Simulation summary

Formula & Space group & Case & Method & Remark & Result \\
\hline
tetragonal PbTiO3 & P4mm & interstitial F, with the pure elements as reservoirs & rev-vdW-DF2 with HSE06 band edges & a lower state may be missing; not checked against measurements & formation energy with Fermi level in mid gap -1.17 eV; most stable charge with Fermi level in mid gap -1 e \\
h-BN & P63/mmc & Gd on B's site, with the pure elements as reservoirs & HSE06 hybrid DFT & the guest's 4f shell is frozen; not checked against measurements & formation energy with Fermi level in mid gap 3.99 eV; most stable charge with Fermi level in mid gap 0.00 e; formation energy with Fermi level at valence band top (charge +1) 3.33 eV; formation energy with Fermi level at valence band top (charge 0) 3.99 eV; formation energy with Fermi level at valence band top (charge -1) 9.10 eV \\